Simulation summary

According to r2SCAN, interstitial F at the (131) twin boundary in C54 TiSi2 (most stable site, one solute atom per 0.73 nm², with a the shortest axis and c the longest) has a shortest F–Si interatomic distance involving the solute of 1.83 Å, a shortest F–Ti interatomic distance involving the solute of 2.08 Å, a Bader partial charge of the F impurity atom of -0.94 e and a Voronoi volume of the F solute of 11.0 Å3. According to r2SCAN, interstitial F at the coincidence interface of B20 CoSi(001) with O-terminated α-quartz SiO2(0001) (preferred site, area per solute 1.54 nm², surface cell ratio 8:7, relative rotation 0°, residual SiO2 strain 2.9% / 1.8%) (remark: an idealized interface, with no sites tried inside the SiO2; the partner has distorted; may not be fully relaxed; the host has moments that may be an artifact; the interface was relaxed in a higher electronic state) has a shortest F–Si interatomic distance involving the solute of 1.63 Å, a Bader partial charge of the F impurity atom of -0.89 e, a Hirshfeld spin moment of the F solute of 0.01 Bohr magnetons and a Voronoi volume of the F solute of 16.1 Å3.